First-principles data

alpha-GeO8P2Sr was studied in r²SCAN, where its elastic constant (C44) equals 75.7 GPa, its elastic constant (C55) equals 45.1 GPa, its elastic constant (C66) equals 57.0 GPa, its elastic constant (C15) equals 17.2 GPa, its elastic constant (C25) equals -1.3 GPa and its elastic constant (C35) equals 5.2 GPa.
Within r²SCAN, C14 Laves phase BaMg2 is found to have a colour CIELAB (L*) of 82, a colour CIELAB (a*) of 3, a colour CIELAB (b*) of 2 and a colour CIELAB (C*) of 3.